| formula | symmetry | method | magnetization M [μB/atom] |
|---|---|---|---|
| TiNb3Hg | I4mm | r2SCAN+rVV10 | 0.00 |
| tetragonal Au2Si2Y | I4/mmm | DFT (PBEsol) | 0.00 |
| monoclinic BrNbSe | C2/m | r2SCAN+D4 | 0.00 |
| behoite (BeH2O2) | - | DFT (r2SCAN) | 0.00 |
| CaSi2B2O8 | Pnma | PBE0 | 0.00 |
| Cs2SrTa2O7 | C2/c | DFT (r2SCAN) | 0.00 |
| tetragonal CePt4RhSi | P4/mmm | DFT (PBEsol) | 0.00 |
| orthorhombic CoLi2O3 | Fddd | r2SCAN+U | 0.00 |